DFT results

When an O atom (bonded to 3 In and 1 Zn; 3.56 Å from the defect) at interstitial H (charge -1; as a hydroxyl; nearest metals Ga at 2.6 Å, Zn at 2.6 Å, Zn at 2.7 Å, In at 3.0 Å and Ga at 3.2 Å) in a-InGaZnO₄ is calculated with LAK on r2SCAN geometries (remark: such values missed their lab check; a learned potential made the glass; it may ionize in a larger cell; metals trap two of the electrons, and in HSE06 such forms are almost never as stable as charge +1; includes a lasting rearrangement of the glass), the ¹⁷O quadrupole coupling C_Q (eQV_zz/h) is -1.89 MHz.
When the point defect B_{In} in InP (defect charge 0, local symmetry Td) is calculated with RPBE at r2SCAN's lattice, the average B–P bond length (4 bonds of the defect B, 64-site supercell, single k-point) is 2.087 Å.
When the point defect Y_{Al} in AlN is calculated with DD-RSH-CAM, the donor level (0/+) above Ev is 0.76 eV and the donor level (0/+) below Ec is 5.64 eV.
When Y–O bond cleavage in YCl₂(H₂O)-OY(OH)₂(H₂O) (a cluster model of Y₂O₃) by OH⁻ in aqueous solution (3 extra explicit H2O, [etchant] = 1 M, hydrolysis pathway) is calculated with LC-ωPBE-D3(BJ)/SMD//B3LYP-D4 (remark: this method missed its lab check; in ωB97M-V/SMD it lies below a neighboring minimum, so is no barrier from that side; includes the metal's uptake of water; the metal may hold too few waters; forms with a further bridge, which can be much lower, were left out), the activation free energy ΔG‡ for breaking the Y-O bond at 25 °C (referenced to infinitely separated reactants) is -34.4 kJ/mol.